Computed values

With DFT (PBEsol), we obtain for the (100) surface of HfZrO4 [Pmmn] (5.4 Å film) an avg. NN distance rNN of 2.062 Å, a slab thickness d between the centres of the outermost atoms of 3.807 Å and a shortest interatomic distance of 2.021 Å.
Calculations on the YScInN₃(100) surface [No. 12] (14.7 Å thick film) with DFT (PBEsol) yield an avg. NN distance rNN of 2.199 Å, a slab thickness d between the centres of the outermost atoms of 13.06 Å and a shortest interatomic distance of 2.083 Å.
With PBE+D3(BJ), we obtain for a sheet of SnGeSb₄Se₈ [No. 8] (1 monolayer) an avg. NN distance rNN of 2.771 Å, a vertical distance between the top and bottom atoms of 10.61 Å, an a of 3.995 Å and a lattice constant b of 6.923 Å.
With DFT (PBEsol), we obtain for the (11-20) surface of CuFe [R-3m] (6.2 Å film) an avg. NN distance rNN of 2.421 Å, a slab thickness d between the centres of the outermost atoms of 4.872 Å and a shortest interatomic distance of 2.394 Å.
With DFT (PBE), we obtain for the TaRuN(100) surface [No. 129] (4.5 Å thick film) an avg. NN distance rNN of 2.055 Å, a slab thickness d between the centres of the outermost atoms of 3.130 Å and a shortest interatomic distance of 1.962 Å.
With DFT (PBE), we obtain for the GaAl₂P₃(010) surface [No. 44] (5.8 Å thick film) an avg. NN distance rNN of 2.356 Å, a slab thickness d between the centres of the outermost atoms of 4.300 Å and a shortest interatomic distance of 2.336 Å.
Calculations on the B20 manganese silicide(001) surface [No. 198] (6.8 Å thick film) with DFT (PBE) yield an avg. NN distance rNN of 2.349 Å, a slab thickness d between the centres of the outermost atoms of 5.345 Å and a shortest interatomic distance of 2.328 Å.
With DFT (PBE), we obtain for the (112̄0) face of tin monophosphide (SnP) [No. 164] (4.2 Å thick film) an avg. NN distance rNN of 2.377 Å, a slab thickness d between the centres of the outermost atoms of 2.523 Å and a shortest interatomic distance of 2.167 Å.
Calculations on the Sn₃SeTe₂(112̄0) surface [No. 164] (8.9 Å thick film) with DFT (PBE) yield an avg. NN distance rNN of 2.900 Å, a slab thickness d between the centres of the outermost atoms of 6.934 Å and a shortest interatomic distance of 2.800 Å.
Calculations on the NiFe(100) surface [No. 5] (4.0 Å thick film) with DFT (PBEsol) yield an avg. NN distance rNN of 2.391 Å, a slab thickness d between the centres of the outermost atoms of 2.196 Å and a shortest interatomic distance of 2.383 Å.
Calculations on the BaAg₂SnSe₄(010) surface [No. 23] (7.7 Å thick film) with DFT (PBE) yield an avg. NN distance rNN of 2.640 Å, a slab thickness d between the centres of the outermost atoms of 7.011 Å and a shortest interatomic distance of 2.522 Å.
Calculations on the (001) surface of LuN [Fm-3m] (11.9 Å film) with DFT (PBE) yield an avg. NN distance rNN of 2.311 Å, a slab thickness d between the centres of the outermost atoms of 9.377 Å and a shortest interatomic distance of 2.292 Å.